Computed values

When a substitutional antimony impurity at the germanium site (SbGe) in Cu2Sb-type MnAlGe (1 of 8 replaced) is calculated with r²SCAN+rVV10, the mean density of states in a window of roughly ±0.4 eV centred on E_F is 0.349 states/eV per atom, the spin polarization around the Fermi energy is 24.09 %, the total magnetization of the cell is 20.11 Bohr magnetons and the largest on-site spin moment is 2.939 Bohr magnetons.
When ordered Hf0.8Zr0.2Se2 (space group No. 12) is calculated with MS2, the orientationally averaged effective hole mass (harmonic average) is 0.536 m_0.
When Be6NiZn(11-20) surface (space group No. 166) (5.5 Å thin film) is calculated with HSE12, the work function is 5.06 eV.
When a neutral Se vacancy in Pb4S3Se (space group P2/m) (32-atom cell, from the pure elements) is calculated with hybrid DFT (HSE06) (remark: doubtful: it includes the strain energy of another functional's geometry), the defect formation energy is 2.25 eV.
When Na2AgCl3 (space group No. 139) is calculated with AM05, the θ_D^el is 232.0 K.
We ran DFT (PBEsol) on neutral cobalt on the zinc site (CoZn) in TiRhCoZn (space group No. 216) (periodic cell with 32 atoms) and found that its mean density of states in a window of roughly ±0.4 eV centred on E_F is 0.469 states/eV per atom, its spin polarization around the Fermi energy is -24.53 %, its total magnetization of the cell is 2.661 Bohr magnetons and its largest on-site spin moment is 1.730 Bohr magnetons.
When a neutral boron vacancy (VB) in Zr4BN3 (space group No. 221) (periodic cell with 32 atoms) is calculated with vdW-DF3-opt2, the mean density of states in a window of roughly ±0.4 eV centred on E_F is 0.311 states/eV per atom.
We ran DFT (LDA) on MnHgTe2(11-20) surface (space group No. 166) (7.6 Å thin film) (remark: doubtful: it includes the strain energy of another functional's geometry) and found that its surface energy σ is 0.57 J/m2.
We ran hybrid DFT (HSE06) on the (10-10) surface of Zr6SnBi2 (space group P-62m) (6.7 Å film) and found that its calculated electronic band gap is 0.00 eV.
We ran DFT (r2SCAN) on a substitutional aluminum impurity at the cadmium site (AlCd) (3-fold site) in NaCd4As3 (space group No. 166) (1 of 16 replaced) (remark: doubtful) and found that its ΔE_sub is 0.11 eV.
When a 2D form of AuAsTe (space group No. 29) (1L) is calculated with rVV10, the electron affinity is 4.32 eV.
When a substitutional nitrogen impurity at the oxygen site (NO) (site 1 of 3) in Ba3WO6 (space group No. 14) (4.17% N doping) is calculated with DFT (PBEsol), the total magnetization of the cell is 1 Bohr magnetons and the largest on-site spin moment is 0.592 Bohr magnetons.
When Pt2SSe3 (space group Pm) is calculated with r²SCAN+rVV10, the formation energy per atom is -0.45 eV/atom.
When the (10-10) surface of LuIrSn (space group P-62m) (19.3 Å film) is calculated with DFT (PBEsol), the work function is 3.84 eV.
When a substitutional manganese impurity at the gold site (MnAu) in NbAu2 (space group No. 191) (1 of 18 replaced) is calculated with r²SCAN+rVV10, the mean density of states in a window of roughly ±0.4 eV centred on E_F is 0.423 states/eV per atom, the spin polarization around the Fermi energy is -24.98 % and the largest on-site spin moment is 3.904 Bohr magnetons.
We ran DFT (r2SCAN) on a neutral Ni vacancy in MgScNi4 (space group F-43m) (24-atom cell) and found that its average displacement of first-nearest-neighbor atoms away from the defect site is -0.009 Å and its maximum change in position of a host atom is 0.019 Å.
We ran DFT (PBEsol) on HfPt3Pd4(010) surface (space group No. 71) (8.0 Å thin film) and found that its calculated electronic band gap is 0.00 eV.
When a 2D form of FeWO4Cl (space group No. 129) (1L) is calculated with vdW-DF-cx (remark: not the ground state), the orientationally averaged effective hole mass (harmonic average) is 3.500 m_0 and the largest on-site spin moment is 3.916 Bohr magnetons.
When a 2D form of ordered In0.5Ga0.5Se (space group No. 156) (3-layer) is calculated with HSE06@PBE, the calculated minimum direct band gap is 1.565 eV.
We ran OFR2 on a neutral Sr vacancy in SrHfZr2N4 (space group R3m) (32-atom cell) and found that its mean density of states in a window of roughly ±0.4 eV centred on E_F is 0.223 states/eV per atom.
When a substitutional rhodium impurity at the gallium site (RhGa) in wolframite-type GaTaO4 (1 of 4 replaced) is calculated with DFT (PBEsol), the ΔE_sub is 3.13 eV.
We ran DFT (r2SCAN) on a (101) film of Pd4Ag3 (about 8 Å thick ({771} on the underlying cubic axes), with Zn for the outermost Ag) and found that its mean density of states in a window of roughly ±0.2 eV centred on E_F is 0.714 states/eV per atom.
When ordered In0.4Al0.6P0.8Sb0.2 (space group No. 8) is calculated with DFT (PBEsol), the m_e* is 0.33 m_0.
We ran hybrid DFT (HSE06) on Pb substituting for Pd in L12 FePd3 (space group Pm-3m) (1 in 24) (remark: doubtful: it includes the strain energy of another functional's geometry) and found that its ΔE_sub is -0.03 eV.
We ran DFT (r2SCAN) on Ni8N(111) surface (space group No. 225) (12.3 Å thin film) and found that its calculated electronic band gap is 0.00 eV.
We ran DFT (r2SCAN) on ordered Mg0.4Zn0.6S0.2Se0.8(100) surface (space group No. 44) (8.0 Å thin film) and found that its surface energy σ is 0.47 J/m2.
We ran DFT (r2SCAN) on Sc5CO5(100) surface (space group No. 12) (4.7 Å thin film) and found that its surface energy σ is 2.74 J/m2.
When Ag5Cu4 (space group No. 164) is calculated with SevenNet-0 (machine-learned potential), the bulk modulus is 104 GPa.
We ran r²SCAN+rVV10 on a neutral O vacancy (site 3 of 4) in PbSeO4 (space group P21/c) (24-atom cell, from the pure elements) and found that its defect formation energy is 1.22 eV.
When Ga4SiO8(001) surface (space group No. 12) (22.6 Å thin film) is calculated with hybrid DFT (HSE06), the ionization potential (IP) is 7.71 eV.
We ran r²SCAN+SOC on a neutral Se vacancy (site 1 of 5) in SnGe7Se7Te (space group Pmm2) (32-atom cell) and found that its calculated energy gap between occupied and unoccupied states is 0.000 eV.
When TiPd3(100) surface (space group No. 139) (9.7 Å thin film) is calculated with DFT (LDA), the mean density of states in a window of roughly ±0.2 eV centred on E_F is 0.640 states/eV per atom.